Computed values

r2SCAN gives MgS (space group R3m, #160) a shear modulus of 21 GPa and an E-modulus of 57 GPa.

r²SCAN+U predicts that Mn2WO6 (space group P4_2/mnm, #136) has a shear modulus of 81 GPa and an E-modulus of 212 GPa.

HSE06 predicts that Ca3BeV12O32 (space group Cm, #8) has a theoretical band gap of 2.32 eV.

r2SCAN gives the YGe2(111) surface (space group Cmcm, #63) a WF of 3.78 eV.

r2SCAN predicts that the (01-11) surface of Ta2Zn2N (space group P-3m1) has a WF of 4.00 eV.

In experiments on Si3N4 (c (cubic), Fd-3m), the band gap is 4.8 eV. HSE06 predicts that willemite-II Si3N4 (space group I-43d) has a theoretical band gap of 5.53 eV.

r2SCAN gives LiZr2N3 (space group P-3m1, #164) a hydrogenic donor ionization energy ED of 12.6 meV, a hydrogenic donor radius of 15.0 Å and an ε_static (point-charge screening) of 36.0.

r²SCAN+U+rVV10 predicts that Co2TcO4(OH)3 (space group P2_1/m, #11) has a formation energy per atom of -1.29 eV atom⁻¹.